Within r2SCAN+rVV10, cubic antiperovskite Ba3SnO is found to have a bulk modulus B_0 of 43 GPa. BaCaCoN2 in C2/m was studied in r2SCAN, where its bulk modulus B_0 equals 58 GPa. ThCr2Si2-type YIr2Si2 was studied in r2SCAN, where its bulk modulus B_0 equals 188 GPa. ThHf7C8 in Fm-3m was studied in LDA, where its bulk modulus B_0 equals 240 GPa.